Simulation summary

HSE06 run on interstitial H near the interface of SiO2 on 4H-SiC(1-100), 1.7 Å into the amorphous SiO2 from interface 1, bonded to 1 O at charge +1, bonded to 1 O at charge -1 (remark: one site in one model; its rebonding leaves an atom further out short of a bond; involves a charge that breaks a bond of the interface's own; the H stays a proton, with its electrons on the stack's own atoms) finished: spin-only total magnetic moment of the supercell, charge state 0 = 1 μB, shortest bond length of the H atom, to O, charge state 0 = 0.963 Å, Q(H) from IAO analysis, charge state 0 = 0.39 e, maximum Hirshfeld spin moment on a single atom (C), charge state 0 = 0.58 μB